Computed values

We ran rev-vdW-DF2//r2SCAN+rVV10 on the reaction O-H* + Si2Cl6 → O-Si(SiCl3)Cl2* + HCl at a full inhibitor layer of (dimethylamino)trimethylsilane (bound by SiMe3(NMe2) + H* → SiC3H9* + C2H7N; 2.8 per nm²) on a-SiO₂ with a surface OH coverage of 4.1 per nm² (surface cell area 1.45 nm²) (remark: not checked against measurements; one patch of a glass that a learned potential made; the slab has a lower form) and found that its TS energy relative to separated reactants is 2.12 eV, its ETS − EIS, with the adsorbed state as initial state (IS) is 2.58 eV, its ΔETS, inhibited minus uninhibited surface, each at its best site is 2.00 eV, its ΔE, separated reactants → adsorbed products is 0.89 eV and its ΔEr for non-interacting reactants going to non-interacting products is 1.10 eV. When the reaction P-O + NH3 → P-NH2 + H-O of one molecule with one P-O bond in glassy phosphosilicate network of composition Si₃₂P₄O₇₄ with 0.125 P atoms per Si (attack on P in one PO4 unit, breaking a representative 1.57 Å bond to the O that bridges 1 P and 1 Si at 134°) is calculated with PBE0-D3(BJ) on r2SCAN+rVV10 geometries (remark: barely checked against measurements; the glass is a bond-switching model; probably about 0.2 eV too low, to judge by coupled cluster on molecules; the highest of 2 saddles; the H passes by way of another atom; a higher saddle may lie on the way), the barrier height ΔE‡ relative to the infinitely separated molecule and glass is 1.45 eV and the energy barrier relative to the most stable pre-reaction complex at the bond is 1.86 eV.